- rutile TiO2 with 2 Al for Ti and 1 O vacancy in 16 formula units, lowest arrangement found, (101) film at +1% biaxial strain, space group P1, the ideal rutile cell's axes: DFT (PBEsol) (remark: not checked against measurements; the rutile cell can't hold a distortion that may lower it; for one orientation of the dopants; the cell is polar, so this may be a frozen ferroelectric's response; undoped rutile TiO2 comes out much too soft; includes local shifts around the defects) ionic polarization from formal charges 10.9 μC/cm²